monoclinic Ag2ZnSiSSe3 (Cm) by WC -> effective mass of electrons 0.10 m_e
orthorhombic La2Sc2HfZrPt4 (C222) by PBEsol -> density of states within about 0.2 eV of the Fermi energy 0.791 states/eV per atom, shear modulus (VRH average) 29.21 GPa, isotropic Young's modulus in the Voigt–Reuss–Hill (VRH) scheme 80.84 GPa, Poisson's ratio (Voigt–Reuss–Hill average) 0.384, longitudinal acoustic velocity (polycrystalline average) 3.836 km/s, speed of sound (shear waves, polycrystal) 1.667 km/s
CTe2 (Pa-3) by rVV10 -> shear modulus (VRH average) 3.32 GPa, isotropic Young's modulus in the Voigt–Reuss–Hill (VRH) scheme 9.01 GPa, C11 14.33 GPa, C12 8.65 GPa, C44 3.68 GPa
teepleite (Na2H4BO4Cl) by PBEsol -> static relative permittivity 5.1
cubic lead polonide (Fm-3m) by HSE03 -> calculated VBM–CBM gap 0.52 eV
cubic Cu4Al (P2_13), +2% isotropic strain within the (001) plane by r2SCAN (remark: doubtful) -> density of states within about 0.4 eV of the Fermi energy 0.277 states/eV per atom, strain energy per atom 4.855 meV atom⁻¹
PdCuSn4 (P4/mmm) by r²SCAN+SOC -> volume per atom 22.4 A^3/atom
MnBSbO (Pmc21), on the lattice of MnBAsO by r2SCAN -> calculated VBM–CBM gap 0.00 eV